DFT results

According to HISS, a normal near-interface Si-O bond in the o-HfO2(100) on a-SiO2 system (0.6 Å into the amorphous SiO2 from interface 1, total charge 0, reaction: among the atoms of Si-O + H2O, a step that breaks Hf-O, Hf-O and O-H and forms Hf-O and O-H) (remark: one path at one site in one model; not checked against measurements) has an energy of the initial state with respect to the neutral site plus free H2O of -0.97 eV and a relative energy of the final state (zero: separated neutral site and H2O gas molecule) of 0.60 eV. At the r²SCAN+rVV10 level, an O vacancy near the interface of SiO2 on Si(001) (model 3) (0.1 Å into the amorphous SiO2 from interface 1, total charge 0, reaction: Si-Si + H2O → Si-OH + H-Si) (remark: one path at one site in one model; not checked against measurements) shows an energy of the initial state with respect to the neutral site plus free H2O of -0.08 eV, a transition-state energy relative to the isolated neutral site and gas-phase H2O of 1.66 eV and a relative energy of the final state (zero: separated neutral site and H2O gas molecule) of -0.72 eV. At the HSE06 level, an O vacancy near the interface of SiO2 on the polar faces of 4H-SiC (1.2 Å into the amorphous SiO2 from interface 2, the C face, (000-1), of 4H-SiC against SiO2, total charge 0, reaction: Si-Si + H2O → Si-OH + H-Si) (remark: one path at one site in one model; not checked against measurements) shows an energy of the initial state with respect to the neutral site plus free H2O of -0.34 eV and a relative energy of the final state (zero: separated neutral site and H2O gas molecule) of -2.54 eV. According to RPBE, an O vacancy in the near-interface region of amorphous SiO2 on a single MoS2 layer (8.0 Å into the amorphous SiO2 from interface 1, total charge 0, reaction: Si-Si + H2O → Si-OH + H-Si) (remark: one path at one site in one model; may include a change elsewhere in the stack; not checked against measurements) has an energy of the initial state with respect to the neutral site plus free H2O of 0.82 eV, a transition-state energy relative to the isolated neutral site and gas-phase H2O of 1.30 eV and a relative energy of the final state (zero: separated neutral site and H2O gas molecule) of -1.52 eV.